Relaxed structures from a DFT study of a free-standing 0.67 nm thick (10-11) film of Ti (P63/mmc); 6 atomic layers, both faces Ti-terminated and cut 0.37 Å above the next layer

They can include metastable forms, forms that only their symmetry keeps from distorting, and reference structures, such as a clean host or a free molecule. Many lattices were held, and may come from another functional.

A film (6 Ti atoms), relaxed in PBEsol:
6
Lattice="2.9357 0 0 1.4679 5.2894 0 0 0 19.8" pbc="T T F"
Ti 0.193 0.615 7.615
Ti 1.463 2.986 7.983
Ti 3.092 4.704 9.637
Ti 2.79 1.814 10.092
Ti 1.483 3.532 11.745
Ti 1.286 0.614 12.113

A film (6 Ti atoms), relaxed in PBEsol:
6
Lattice="2.9357 0 0 1.4679 5.2894 0 0 0 19.8" pbc="T T F"
Ti 2.936 0.613 7.617
Ti 1.468 2.962 8.055
Ti 2.936 4.728 9.647
Ti 2.936 1.783 10.153
Ti 1.468 3.55 11.745
Ti 1.468 0.609 12.183

A film (6 Ti atoms), relaxed in r2SCAN:
6
Lattice="2.9357 0 0 1.4679 5.2894 0 0 0 19.8" pbc="T T F"
Ti 3.102 0.637 7.545
Ti 1.476 2.983 7.936
Ti 3.067 4.711 9.619
Ti 2.815 1.807 10.109
Ti 1.47 3.535 11.792
Ti 1.312 0.591 12.183

A film (6 Ti atoms), relaxed in r2SCAN:
6
Lattice="2.9357 0 0 1.4679 5.2894 0 0 0 19.8" pbc="T T F"
Ti 0.159 0.543 7.564
Ti 1.486 3.061 7.936
Ti 3.027 4.686 9.709
Ti 2.854 1.83 10.019
Ti 1.458 3.458 11.791
Ti 1.323 0.686 12.163
